Computed values

Crystal & Space group & Case & Method & Volume per atom [Å³/atom] \\
\hline
delafossite AgTaN2 & R-3m & -0.5% biaxial strain in the (11-20) plane & r²SCAN & 13 \\
TaNbC & P3m1, no. 156 & biaxially strained by -0.75% in the (0001) plane & GGA-PBEsol & 14 \\